Computed values

triclinic VCsH$_{2}$Br$_{8}$ [P$\bar{1}$] / r2SCAN+rVV10 / size of the V NMR quadrupolar coupling C$_{Q}$: 2.50 MHz / highest NQR transition frequency for V: 0.503 MHz / electric field gradient (EFG) V$_{zz}$ at hydrogen nuclei: 1.49 ×10²¹ V/m² / asymmetry parameter of the electric field gradient at H: 0.01 / size of the H NMR quadrupolar coupling C$_{Q}$: 0.103 MHz / highest NQR transition frequency for H: 0.078 MHz
C34H26F2N10O4Pd [P-1] / r2SCAN+rVV10 / electron effective mass: 10.00 mₑ
orthorhombic La$_{3}$PSe$_{2}$ [Immm] / r2SCAN+rVV10 / bandwidth of hyperbolic dispersion: 0.00 eV / mean imaginary part of the interband dielectric function from 800 to 2500 nm: 4.1
hexagonal GaSrSi [P$\bar{6}$m2] / r2SCAN meta-GGA / atomic volume: 24 Å^3/atom
Pt5SnSi [P4/mmm] / r2SCAN meta-GGA / unscreened plasma frequency: 2.81 eV / root mean square (RMS) electron velocity on the Fermi surface: 6.01 ×10⁵ m/s / ρλ: 40.5 ×10⁻¹⁶ Ω m² / lowest free-carrier plasma energy: 2.62 eV / maximum Drude plasma frequency: 3.17 eV / ρλ product along the best axis: 33.1 ×10⁻¹⁶ Ω m²
PrNi2Sb2 [P4/nmm] / r2SCAN meta-GGA / interband ε$_{2}$ at 0.5 eV: 50 / interband ε$_{2}$ at 0.75 eV: 46 / interband ε$_{2}$ at 1 eV: 25 / interband ε$_{2}$ at 1.25 eV: 20 / interband ε$_{2}$ at 1.5 eV: 21 / interband ε$_{2}$ at 2 eV: 18
K2ThGeTe4 [P2/m] / r2SCAN+rVV10 / electric field gradient (EFG) V$_{zz}$ at thorium nuclei: -13.5 ×10²¹ V/m² / asymmetry parameter of the electric field gradient at Th: 0.51 / size of the Th NMR quadrupolar coupling C$_{Q}$: 1012 MHz / highest NQR transition frequency for Th: 290 MHz / electric field gradient (EFG) V$_{zz}$ at germanium nuclei: 2.78 ×10²¹ V/m² / asymmetry parameter of the electric field gradient at Ge: 0.18
Hf4AgIn [Cmmm] / r2SCAN meta-GGA / unscreened intraband plasma energy: 3.48 eV / lowest unscreened intraband plasma energy over electric-field directions: 3.00 eV / lowest plasmon energy ħω_pl: 13.62 eV / percentage of solar radiation absorbed by an opaque slab: 43 % / T$_{lum}$ (film thickness 10 nm): 25 % / bandwidth of hyperbolic dispersion: 0.00 eV